crystal	space group	case	theory	remark	result
hexagonal gallium(III) nitride	P63mc	PKA on the Ga sublattice, wurtzite, knock-on atom bonded to 4 N, 192-atom cell, 0 K, recoil along [-0.7 1 -0.3 0.12] (50° from a bond direction), path passing 0.8 Å from the Ga atom 3.1 Å ahead, one 35.7 eV trajectory	PBEsol on r²SCAN geometries	not checked against measurements	potential energy over the perfect crystal's (at the trajectory's highest frame) 25.64 eV
boron nitride	-	PKA on the N sublattice, hexagonal BN structure, atom with 3 B neighbours, 192 atoms at 0 K, lattice from r2SCAN+rVV10, recoil direction [0.16 -1 0.84 0.47] (60° from a bond), passing 1.0 Å from the N atom 4.2 Å along the path, one run with a 24.8 eV recoil	r2SCAN	not checked against measurements	potential energy over the perfect crystal's (at the trajectory's highest frame) 19.51 eV
GaSb	F-43m	recoiling Sb atom, bonded to 4 Ga, 144-atom cell at 0 K, kicked along [0.32 -0.48 1], 26° from pointing at a bonded neighbour, on a line that passes 1.2 Å from the Ga atom 2.4 Å ahead, one trajectory after a recoil of 11.9 eV	HSE06 on r²SCAN geometries	not checked against measurements	potential energy over the perfect crystal's (at the trajectory's highest frame) 10.03 eV
MoS2	-	recoiling S atom, 2H polytype, bonded to 3 Mo, 150-atom cell at 0 K, at r2SCAN+rVV10's lattice, kicked along [-1 0.24 0.76 0.03], 38° from pointing at a bonded neighbour, on a line that passes 0.9 Å from the S atom 3.0 Å ahead, one trajectory after a recoil of 18.8 eV	RPBE on r²SCAN geometries	not checked against measurements	potential energy over the perfect crystal's (at the trajectory's highest frame) 14.19 eV
SiO2	-	recoiling O atom, α-quartz structure, bonded to 2 Si, 180-atom cell at 0 K, kicked about 3° off [10-10], 28° from pointing at a bonded neighbour, on a line that passes 0.8 Å from the Si atom 1.4 Å ahead, one trajectory after a recoil of 35.7 eV	r²SCAN molecular dynamics	-	potential energy over the perfect crystal's (at 2.71 fs) 8.87 eV; potential energy over the perfect crystal's (at 3.83 fs) 14.59 eV; potential energy over the perfect crystal's (at 5.74 fs) 10.45 eV; potential energy over the perfect crystal's (at 8.84 fs) 8.46 eV; potential energy over the perfect crystal's (at 12.82 fs) 13.71 eV; potential energy over the perfect crystal's (at 18.37 fs) 15.09 eV
tungsten(IV) selenide	-	PKA on the Se sublattice, 2H phase, W coordination 3, 150 atoms, 0 K, r2SCAN+rVV10 a and c, Miller-Bravais recoil direction [-0.18 -0.82 1 0.12], 50° from the nearest bond, impact parameter 0.8 Å relative to the W atom 4.1 Å ahead, one trajectory, recoil energy 51.4 eV	r²SCAN molecular dynamics	-	potential energy over the perfect crystal's (at 61.3 fs) 20.40 eV; potential energy over the perfect crystal's (at 91.77 fs) 30.03 eV; potential energy over the perfect crystal's (at 139.07 fs) 36.96 eV; potential energy over the perfect crystal's (at 205.62 fs) 34.75 eV; potential energy over the perfect crystal's (at 311.57 fs) 33.93 eV; potential energy over the perfect crystal's (at 463.52 fs) 28.41 eV
antimony tritelluride	-	PKA on the Te sublattice, tetradymite structure, primary knock-on with 3 Sb bonds, 140 atoms at 0 K, r2SCAN+rVV10 cell, initial momentum along [-0.48 1 -0.52 -0.01], 46° from the nearest bonded neighbour, 0.2 Å impact parameter on the Te atom 4.3 Å ahead, recoil energy 14.3 eV, single run	r2SCAN	not checked against measurements	potential energy over the perfect crystal's (at the trajectory's highest frame) 9.96 eV
hexagonal carborundum	P63mc	PKA on the C sublattice, polytype 4H, PKA site: one of the inequivalent sites, coordination: 4 Si, cell: 192 atoms, 0 K, recoil angle: ~3° to [000-1] and 3° to a bonded neighbor's direction, impact parameter: 0.1 Å to Si at 1.9 Å along the recoil axis, recoil energy: 97.2 eV, one trajectory	r2SCAN	not checked against measurements	potential energy over the perfect crystal's (at the trajectory's highest frame) 71.26 eV